Simulation summary

| Compound | Method | Remark | n at 1550 nm |
|---|---|---|---|
| Se$_{0.46}$Ge$_{0.36}$Sb$_{0.18}$ glass | r2SCAN with HSE06's shift | a learned potential made the glass | 3.987 |